{"formula": "clean C54-TiSi2(001)", "case": "N atom (bonded to 2 C and Ta; N-C 1.45 Å, N-Ta 1.98 Å) of intact adsorbed Ta(NMe2)5, coverage 0.64 × 10¹⁴ cm⁻²", "xc": "r2SCAN on r2SCAN+rVV10 geometries", "remark": "the thin slab distorts; the surface is metastable, as it has a lower form; at best metastable, as a reacted form is lower", "Bader charge of N (ground state) [e]": -1.28}